DFT results

monoclinic HfO$_{2}$, $\mathrm{S_{O}}$-$\mathrm{S_{O}}$ complex, charge +1, spin 1/2, on the O site with 3 Hf at a mean 2.08 Å and the O site with 3 Hf at a mean 2.08 Å, about C1 symmetry, nucleus: O with 3 Hf at 2.08 to 2.12 Å, 2.6 Å from the atom with the most spin / HSE06 (remark: this charge is never the stable one) / ¹⁷O principal hyperfine coupling constant (smallest in magnitude): -8.87 MHz / intermediate-magnitude principal value of the ¹⁷O hyperfine tensor: -8.92 MHz / oxygen-17 hyperfine interaction tensor eigenvalue farthest from zero: -28.5 MHz / core-polarization contribution to the ¹⁷O isotropic hyperfine coupling constant: 5.31 MHz